With PBEsol, we obtain for Pb6S5Se (space group P-3m1) a bulk modulus B of 59 GPa.
Calculations on AlGa2InSbAs3 (space group Cm, no. 8) with PET-OMAD-S (machine-learned potential) yield a bulk modulus B of 57 GPa.
Calculations on Zn2CdMgO4 (space group Pm, no. 6) with PBE yield a bulk modulus B of 114 GPa.
Calculations on Mo3W (space group Cmme, no. 67) with PET-OMat-S (machine-learned potential) yield a bulk modulus B of 258 GPa.
Calculations on CdLi2Na4Br8 (space group I4/mmm, no. 139) with SevenNet-l3i5+D3(BJ) (machine-learned potential) yield a bulk modulus B of 22 GPa.
Calculations on Cd2MgSe2S (space group P21, no. 4) with MACE-MPA-0 (machine-learned potential) yield a bulk modulus B of 44 GPa.
Calculations on ZnMgH3F (space group Cm, no. 8) with PET-MAD-S 1.6 (machine-learned potential) yield a bulk modulus B of 65 GPa.
With r2SCAN, we obtain for ZnHgMgTe3 (space group P3m1, no. 156) a bulk modulus B of 42 GPa.
In the lab, Si (Fd-3m) shows a bulk modulus of 98 GPa (isothermal). Calculations on hexagonal diamond Si (space group P63/mmc) with Tersoff (force field) yield a bulk modulus B of 99 GPa.
With PET-OMAD-S (machine-learned potential), we obtain for InAuTe2 (space group R3m, no. 160) a bulk modulus B of 46 GPa.
Calculations on Pd2NiCs2Se4 (space group Fmmm, no. 69) with PBE yield a bulk modulus B of 16 GPa.
Calculations on Zn4MgO5 (space group I-4, no. 82) with rigid-ion Morse (force field) yield a bulk modulus B of 145 GPa.
Calculations on As3N5 (space group Imm2) with SevenNet-0 (machine-learned potential) yield a bulk modulus B of 69 GPa.
With PBEsol, we obtain for Ga3Al3AsP5 (space group Cm) a bulk modulus B of 83 GPa.
With MEAM (force field), we obtain for NiCoFe2 (space group Pmma, no. 51) (remark: doubtful: it relaxed to a cell whose proportions differ from the given one's by over 8%) a bulk modulus B of 211 GPa.
Calculations on NbTaTiC3 (space group I4mm, no. 107) with PET-MAD-S 1.6 (machine-learned potential) yield a bulk modulus B of 244 GPa.
With PET-OMat-S+D3(BJ) (machine-learned potential), we obtain for AlGaAsSb (space group P3m1, no. 156) a bulk modulus B of 59 GPa.
Calculations on GaScO3 (space group C2/m, no. 12) with PBE yield a bulk modulus B of 143 GPa.
In the lab, PbZr0.5Ti0.5O3 (alloy) shows a bulk modulus of 76 GPa (ceramic, sample possibly porous). Calculations on PZT 50/50 (space group Amm2, no. 38) with PBE yield a bulk modulus B of 60 GPa.
With LDA, we obtain for Mo3Re (space group P4/mmm) a bulk modulus B of 324 GPa.
With PET-OMat-S (machine-learned potential), we obtain for Si4Ge3C (space group P-43m, no. 215) a bulk modulus B of 91 GPa.
With MACE-MPA-0 (machine-learned potential), we obtain for PtPdNi2Si2Ge2 (space group Pm) a bulk modulus B of 140 GPa.
With EAM (force field), we obtain for NiPt2Co4 (space group C2/m, no. 12) a bulk modulus B of 191 GPa.
With PET-MAD-S 1.6+D3(BJ) (machine-learned potential), we obtain for ZnMgGeSiN4 (space group P1, no. 1) a bulk modulus B of 182 GPa.